Calculated properties

| crystal | system | method | remark | result |
|---|---|---|---|---|
| clean Nb(110) | Mo atom (in Cl4Mo; bonded to 4 Cl, and to 4 Nb of the surface) of the adsorbed product of the step MoCl5 → MoCl4* + Cl*, adsorbed at an areal density of 0.81/nm² | PBEsol ΔSCF on r2SCAN+rVV10 geometries | not checked against measurements; the product may have lower forms; less sure for a transition metal in a compound | Mo 3d5/2 core-level shift vs. Mo bonded to 6 C in gaseous molybdenum hexacarbonyl (adsorbate-free surface work function added) -2.74 eV |
| bare monoclinic ZrO2(001) | Mo atom (in ClMoO2; bonded to 2 O and Cl, and to 2 O of the surface) of reacted MoO2Cl2 (split into ClMoO2 (on O and Zr) and Cl (on Zr)), coverage 0.93 per nm² | r2SCAN ΔSCF on r2SCAN+rVV10 geometries | not checked against measurements; the surface is metastable, as it has a lower form; other products may be lower; less sure, as electrons probably drifted into a level that the hole pulls down; less sure for a transition metal in a compound | Mo 3d5/2 CLS (reference: Mo bonded to 2 O and 2 Cl in MoO<sub>2</sub>Cl<sub>2</sub> gas) -1.30 eV; screening part of the molybdenum 3d5/2 core-level shift measured from Mo with 2 O and 2 Cl bonded neighbours in MoO<sub>2</sub>Cl<sub>2</sub> vapour -1.97 eV |
| AlN(10-10), with one F on each top Al and one H on each top N | Mo atom (bonded to 2 O and 2 Cl, and to 2 F of the surface) of intact adsorbed MoO2Cl2, coverage 1.08 per nm² | HSE06 ΔSCF on r2SCAN+rVV10 geometries | not checked against measurements; less sure for a transition metal in a compound | Mo 3d5/2 CLS (reference: Mo bonded to 2 O and 2 Cl in MoO<sub>2</sub>Cl<sub>2</sub> gas) -1.09 eV |
| non-crystalline SiO<sub>2</sub> carrying 4.1 OH per nm² of surface | Mo atom (in Cl2Mo; bonded to 2 Cl, and to 3 O of the surface) of the adsorbed product of the step O-H* + (O)2MoCl3* → (O)3MoCl2* + HCl (earlier: MoCl5 binds at O-H and loses Cl as HCl, then the grafted group loses Cl as HCl to another O-H), adsorbed at an areal density of 0.69/nm² | PBEsol ΔSCF on r2SCAN+rVV10 geometries | not checked against measurements; one small patch, and a learned potential made the glass; the surface is metastable, as it has a lower form; the product may have lower forms; about the mean of a spin-split line; functionals disagree widely; less sure for a transition metal in a compound | Mo 3d5/2 BE shift from Mo bonded to 6 C in gaseous hexacarbonylmolybdenum 3.07 eV |